| crystal | symmetry | system | theory | remark | result |
|---|---|---|---|---|---|
| Sc$_4$Hf$_3$N$_8$ | I4/mmm | - | r²SCAN | - | G 161 GPa; tensile modulus 386 GPa |
| HfTe$_4$ | P2$_1$/m | - | r2SCAN+rVV10 | - | G 18 GPa; tensile modulus 42 GPa |
| In2Ru2O7 | Fd-3m | - | r²SCAN | - | calculated density 7.25 g/cm^3; energy relative to competing phases 49 meV per atom; crystal binding energy relative to isolated atoms 4.83 eV atom⁻¹ |
| Ta4FeSi | P4/mcc | (201) surface | r²SCAN | - | surface energy σ 2.85 J m-2 |
| YGeTe | P-3m1 | no spin | r2SCAN+rVV10 | - | calculated density 5.58 g/cm^3; crystal binding energy relative to isolated atoms 4.61 eV atom⁻¹; Fermi-level density of states 0.191 per eV per atom |
| KSr$_2$YTe$_4$ | Cmmm | - | r2SCAN+rVV10 | - | calculated density 4.68 g/cm^3; energy relative to competing phases 9 meV per atom; crystal binding energy relative to isolated atoms 4.23 eV atom⁻¹ |
| Gd3Lu5Sc2H10O10 | P-4m2 | - | HSE | - | computed E$_{gap}$ 3.95 eV |
| FeCoB$_8$ | P2/m | - | r²SCAN | - | net magnetic moment μ 0.15 μB/atom |
| CsNi$_2$SiO$_3$(AsO$_4$) | R-3 | - | HSE | - | formation energy -1.82 eV atom⁻¹ |
| Sr$_4$Bi$_2$ScInO$_{12}$ | P-1 | - | r2SCAN+rVV10 | - | calculated density 6.71 g/cm^3; energy relative to competing phases 1 meV per atom; crystal binding energy relative to isolated atoms 5.18 eV atom⁻¹ |
| Cs2AgNbS4 | Fddd | (001) surface, against: InP | band alignment (HSE06, as a correction to r2SCAN+rVV10) | about 0.6 eV more on a face of like energy | E$_{CBM}$ − E$_{CBM}$(InP) for the most stable facet in HSE06 2.18 eV |
| Sn(TeO$_3$)$_2$ | Pa-3 | - | r²SCAN | - | formation energy -1.32 eV atom⁻¹ |
| Hf$_3$O$_5$(TeO$_3$) | P-3 | - | r²SCAN | - | G 61 GPa; tensile modulus 148 GPa |
| LaBi7Sc8O24 | R3 | - | r²SCAN | - | computed E$_{gap}$ 3.70 eV |
| MoN | Pnma | (011) surface plane, slab: large | RPBE | - | ΔE_CO* (RPBE) -0.94 eV |
| MnAl$_7$Nb$_7$WO$_{32}$ | Pm | - | r²SCAN | - | volume 11.9 A^3/atom |
| Rb$_{11}$La$_8$Ta$_{12}$O$_{47}$(OH) | P1 | - | HSE | - | formation energy -2.87 eV atom⁻¹ |
| rhombohedral Tm$_2$(CN$_2$)$_3$ | - | - | HSE | - | formation energy -0.85 eV atom⁻¹ |
| Ni$_8$Zn$_3$Si$_{13}$ | F-43m | - | r²SCAN | - | volume 13.1 A^3/atom |
| MgZnO$_2$ | I4$_1$/amd | - | DD-RSH-CAM with spin-orbit coupling | - | computed bandgap difference (lowest direct − fundamental, DD-RSH-CAM) 0.85 eV |
| Y$_3$Zr$_2$Sn$_2$Ge | Cmcm | - | r²SCAN | - | volume 24.8 A^3/atom |
| TiMo2In2C2 | P63/mmc | - | GGA-PBEsol | - | bulk modulus K 171 GPa |
| Ta$_3$Au$_4$ | I4/mmm | (001) surface plane, slab: large | RPBE | - | RPBE-calculated oxygen adsorption energy ΔE_O* 2.51 eV |
| LaAu$_3$O$_6$ | C2/c | - | r²SCAN | - | G 39 GPa; tensile modulus 103 GPa |